Computed values

SCAN gives MgHf3As4 (Pm-3m) a V/N of 19.5 Å^3/atom. HSE06 hybrid DFT predicts that LaSbO₃ (#160) has a calculated bandgap of 4.77 eV.